Ca3FeRuO8 (space group R3m), on the lattice of Ba3FeRuO8; HSE06; maximum local spin moment 3.607 μ_B